Simulation summary

Q: What does DFT (PBEsol) give for a 2D sheet of TaSnS4?
A: The mean nearest-neighbour distance is 2.493 Å, the thickness d from the bottommost to the topmost atom is 3.154 Å, the unit-cell edge length a is 3.478 Å, the unit-cell parameter b is 12.40 Å and the average S-site bond length (3 nearest neighbors) is 2.517 Å.

Q: What does DFT (r2SCAN) give for YAu2Cd (Fm-3m, No. 225) (in the YAu2In lattice)?
A: The mean nearest-neighbour distance is 3.011 Å and the average Cd-site bond length (8 nearest neighbors) is 3.011 Å.

Task: estimate the DFT (PBE) result for δ2-MoN (uniaxial [1-100] strain of -4.5%, laterally clamped).
Answer: mean nearest-neighbour distance 2.145 Å, minimum first-shell coordination distance d_min of Mo 2.145 Å and longest center-to-vertex distance in the Mo coordination polyhedron 2.154 Å

Q: What does PBE+D3(BJ) give for 3R-MoS2 (R3m, No. 160) (+2.25% biaxial strain parallel to (0001), zero out-of-plane strain)?
A: The mean nearest-neighbour distance is 2.416 Å, the minimum first-shell coordination distance d_min of S is 2.416 Å and the longest center-to-vertex distance in the S coordination polyhedron is 2.417 Å.

Q: What does DFT (PBEsol) give for SnHf2SiO8 (Cmm2, No. 35) (in the SnGe2SiO8 lattice)?
A: The mean nearest-neighbour distance is 1.817 Å and the average Hf-site bond length (6 nearest neighbors) is 1.987 Å.

Q: What does DFT (PBEsol) give for NiBi (Fm-3m) (on the lattice of CuBi)?
A: The mean nearest-neighbour distance is 2.761 Å and the average Ni-site bond length (6 nearest neighbors) is 2.761 Å.

Q: What does rev-vdW-DF2 give for SnBr2 (Pnma) (-3.6% biaxial strain in the (001) plane, other dimensions held)?
A: The mean nearest-neighbour distance is 2.900 Å, the minimum first-shell coordination distance d_min of Br is 2.883 Å and the longest center-to-vertex distance in the Br coordination polyhedron is 2.934 Å.

Q: What does DFT (r2SCAN) give for CoNi3Ge2Si2 (Pm, No. 6) (uniaxial [001] strain of +1.5%, laterally clamped)?
A: The mean nearest-neighbour distance is 2.299 Å, the minimum first-shell coordination distance d_min of Co is 2.246 Å and the longest center-to-vertex distance in the Co coordination polyhedron is 2.829 Å.

Q: What does DFT (PBEsol) give for Ca2HfPbO6 (P4/mmm, No. 123) (in the Ca2TiPbO6 lattice)?
A: The mean nearest-neighbour distance is 2.163 Å and the average Hf-site bond length (6 nearest neighbors) is 2.001 Å.

Task: estimate the DFT (PBEsol) result for RuNbO4 (Cmmm, No. 65) (+2% biaxial strain parallel to (001), zero out-of-plane strain).
Answer: mean nearest-neighbour distance 2.020 Å, minimum first-shell coordination distance d_min of Nb 2.016 Å and longest center-to-vertex distance in the Nb coordination polyhedron 2.028 Å

Task: estimate the PBE+D3(BJ) result for In3SbSe3Te3 (Pm, No. 6) (in the Bi3SbSe3Te3 lattice).
Answer: mean nearest-neighbour distance 2.838 Å and average In-site bond length (6 nearest neighbors) 2.990 Å

Q: What does rev-vdW-DF2 give for hexagonal GeSb2Te4 (R-3m) (on the lattice of SnSb2Te4)?
A: The mean nearest-neighbour distance is 3.038 Å and the average Ge-site bond length (6 nearest neighbors) is 3.034 Å.

Task: estimate the DFT (PBE) result for Cs2PbSnBr6 (P4/mmm, No. 123) (in the Cs2PbSnI6 lattice).
Answer: mean nearest-neighbour distance 3.399 Å and average Br-site bond length (2 nearest neighbors) 3.178 Å

Q: What does DFT (PBE) give for GaSr2VO6 (P4/mmm) (on the lattice of ScSr2VO6)?
A: The mean nearest-neighbour distance is 2.100 Å and the average Ga-site bond length (6 nearest neighbors) is 2.049 Å.

Q: What does DFT (r2SCAN) give for YB6 (Pm-3m, No. 221) (+2.25% biaxial strain parallel to (111), zero out-of-plane strain)?
A: The mean nearest-neighbour distance is 1.849 Å, the minimum first-shell coordination distance d_min of Y is 3.002 Å and the longest center-to-vertex distance in the Y coordination polyhedron is 3.071 Å.

Q: What does DFT (PBEsol) give for Li2FeP2Se6 (P312) (on the lattice of Li2FeP2S6) (remark: doubtful)?
A: The mean nearest-neighbour distance is 2.285 Å and the d_avg (Se site to first-shell neighbours) is 2.199 Å.